Na5AgP2 [Pmn21]
functional: r2SCAN
density: 2.59 g/cm³
energy above competing phases: 26 meV/atom
cohesive energy: 2.30 eV/atom

SnBi<sub>3</sub>Ba<sub>4</sub>O<sub>12</sub> [No. 148]
functional: r²SCAN+rVV10
density: 7.81 g/cm³
energy above competing phases: 18 meV/atom
cohesive energy: 4.89 eV/atom
states at Fermi level: 0.14 per eV per atom

Fe<sub>3</sub>Mn<sub>3</sub>Si<sub>2</sub> [No. 160]
functional: r2SCAN
density: 6.77 g/cm³
energy above competing phases: 73 meV/atom
cohesive energy: 4.32 eV/atom
states at Fermi level: 0.50 per eV per atom

Al<sub>10</sub>Ga<sub>2</sub>InSb<sub>11</sub>As<sub>2</sub> [No. 5]
functional: r2SCAN
density: 4.49 g/cm³
energy above competing phases: 18 meV/atom
cohesive energy: 3.29 eV/atom